## diffusion of the pair of substitutional Cu and a vacancy on Ti sites along the Σ3 (112)[1-10] symmetric tilt grain boundary in rock-salt TiN
RPBE results
remark: not checked against measurements
ΔE_seg (reference: same defect in bulk TiN, negative = segregation favored): -1.68 eV